[r²SCAN] ZrHf2N (1 0 0) surface (No. 65), film 4.8 angstroms in thickness: calculated energy gap = 0.00 eV
[PBEsol] NiCo2Ru2Si10 (1 0 0) surface (No. 12), film 9.1 angstroms in thickness: density of electronic states g(E) within roughly 0.2 eV on either side of the Fermi level = 0.440 states/eV per atom
[HLE17] 2H-silicon carbide, Rh_Si defect, 1/36 substitution (remark: doubtful): net spin magnetic moment per cell = 1 Bohr magnetons, max. atomic spin moment ms = 0.422 Bohr magnetons
[vdW-DF-cx] CaSr3Ba3 (0001) surface (No. 176), film 10.3 angstroms in thickness (remark: doubtful: it includes the strain energy of another functional's geometry): E_surf = 0.53 J m⁻²
[MACE-MPA-0 (machine-learned potential)] TiS2 (titanium(IV) sulfide) (No. 141), Sn_Ti defect, 1/8 substitution: substitution energy = 2.84 eV
[r²SCAN] Al2NP (No. 26): calculated energy gap = 0.99 eV
[PET-OMAD-S (machine-learned potential)] Cu13Au3 (No. 38), Ag_Au defect (next to 2 Au and 10 Cu), 1/6 substitution: substitution energy = 0.36 eV
[rVV10] Pt3Zr2S5Se5 (No. 156): density of electronic states g(E) within roughly 0.4 eV on either side of the Fermi level = 0.162 states/eV per atom
[OFR2] Zn2HgMgSe3S (No. 8): formation energy referenced to the Cm phases of MgHgZn2Se4 and MgHgZn2S4 = -8.520 meV/atom
[HSE06] IrNi3 (P4/mmm), (110) surface, 7.3 Å film (remark: doubtful: it includes the strain energy of another functional's geometry): E_surf = 1.78 J m⁻²
[r2SCAN+D3(BJ)-ATM] D024 Pt3Zr (No. 194), Y_Zr defect (site 2 of 2), 1/8 substitution: density of electronic states g(E) within roughly 0.4 eV on either side of the Fermi level = 0.317 states/eV per atom
[HSEsol] FeNb8 (0 0 1) surface (No. 69), film 20.5 angstroms in thickness: calculated energy gap = 0.00 eV